Computed values

RPBE ΔSCF on r2SCAN+rVV10 geometries gives a surface Ni atom (bonded to 4 Si, and to Cl of the adsorbate; 0.1 Å above the adsorbate-free surface's top heavy atom) beside reacted AlMeCl2 (split into AlCl2 (on Ni and Si) and CH3 (on Si)) on bare NiSi (010) substrate (Pnma axes, b < a, c) (0.89 nm⁻² coverage) (remark: its lab check passed, but had no case like this; the thin slab distorts; the surface is metastable, as it has a lower form; its calibration, in a metal, may not carry over; other products may be lower) a Ni 2p3/2 core-level binding energy relative to EF (calibrated against one experimental peak) of 852.73 eV. B2GP-PLYP-D3(BJ)//ωB97X-D3(BJ) predicts that gaseous ZrOF (name: fluorooxozirconium) (remark: not checked against measurements) has an ionisation energy (vertical) of 7.19 eV, a first adiabatic ionization energy of 7.17 eV, a vertical EA of 1.38 eV, an adiabatic electron affinity (AEA) of 1.45 eV and a vertical electron detachment energy of the anion of 1.46 eV. RPBE//r2SCAN+rVV10 gives the ligand transfer O* + Hacac → O-H* + acac*, which hands acac to a top In atom (originally bonded to 5 O) on bare bixbyite In2O3(111) (1.78 nm² cell) (remark: not checked against measurements) an activation energy Ea, referenced to the adsorbed state of 0.20 eV, a TS energy relative to separated reactants of 0.43 eV, an activation barrier in the reverse direction of 0.32 eV and an overall activation energy, taken as the largest climb from any state to a later one of 0.43 eV. r2SCAN on r2SCAN+rVV10 geometries predicts that a C atom (in a molecule with no bond to the surface; bonded to 2 H and 2 C; one of 2 alike) of intact adsorbed Ru(EtCp)2 on bare NiAl (110) substrate (1.08 nm⁻² coverage) (remark: the hole is probably overscreened in this small cell) has an atoms-in-molecules (AIM) charge on C with the core vacancy present and its charge counted of -1.08 e and a Bader electrons gained by the adsorbate upon core-hole creation (overestimates the charge transfer) of 0.29. LAK on r2SCAN geometries predicts that a Zn atom (bonded to 4 O; 3.37 Å from the defect) at an O vacancy (charge +2; the missing O was bonded to 1 In and 3 Zn; nearest metals Zn at 2.1 Å, In at 2.2 Å, Zn at 2.3 Å, Zn at 2.4 Å and In at 3.4 Å) in amorphous In-Zn oxide (In:Zn = 1:3) (remark: such values missed their lab check; a learned potential made the glass; includes a lasting rearrangement of the glass) has a QCC C_Q for Zn-67 of -19.8 MHz. DLPNO-CCSD(T)/CBS//B3LYP-D4 plus ωB97M-V/SMD solvation with no outer waters gives the reaction of [Zr(OH)4(H2O)2] with H2O2 in water to give [Zr(O2)(OH)2(H2O)2] and 2 H2O (ligand, in any protonation state: peroxide) (remark: not checked against measurements, and ωB97M-V/SMD's mean absolute error on binding constants is 8.1 log units) a base-10 logarithm of the equilibrium constant at 25 °C of 5.3. ωB97X-D3(BJ) gives the gas-phase [Si(OCH3)3(CH2CH2CH3)···SiF(OH)(OSiH3)2]‡ transition state en route to Si(OCH3)2(CH2CH2CH3)(OSiF(OSiH3)2) + CH3OH (singlet path; second reactant: a molecular model of a silanol beside a fluoride; surface modeled: silica) a magnitude of the imaginary vibrational frequency of 806 cm^-1 and a total Hirshfeld charge of the reactant 1 fragment of 0.16 e. ωB97M(2)//PBE0-D3(BJ) gives the gas-phase reaction Zr(CH3)2Cp2 → Zr(CH3)2Cp + Cp (remark: not checked against measurements) a 298 K enthalpy of reaction of 446.7 kJ/mol.